Calculated properties

HSE06 predicts that an As dangling bond backed by one each of Al, Ga and In, with an O atom added, near the interface of Al2O3 on As-terminated In0.5Ga0.5As(001) (site in In0.5Ga0.5As, distance to interface 2 = 0.8 Å, lower (001) face with As termination, next to Al2O3) (remark: one site in one model; a lower structure may be missing; the passivant also bonds to other atoms; this method missed its lab check) has an ε(+1/-1) − E_VBM, In0.5Ga0.5As of 0.42 eV.